Formula; Symmetry; Functional; Result
TiSiO4; P2; SevenNet-l3i5+D3(BJ) (machine-learned potential); "shear modulus (Hill average) 16.74 GPa; Young's modulus (Hill average) 37.44 GPa"
LiGaSe2; Ibam; MACE-MPA-0 (machine-learned potential); "shear modulus (Hill average) 9.63 GPa; Young's modulus (Hill average) 24.30 GPa"
CaMgO2; Pmn2_1; MACE-MPA-0 (machine-learned potential); "shear modulus (Hill average) 32.70 GPa; Young's modulus (Hill average) 86.68 GPa"
NiMn3; Pm-3m; MACE-MPA-0 (machine-learned potential); "shear modulus (Hill average) 105.1 GPa; Young's modulus (Hill average) 242.0 GPa; elastic constant C11 201.2 GPa; elastic constant C12 73.07 GPa; elastic constant C44 146.4 GPa; Poisson's ratio (Hill average) 0.151"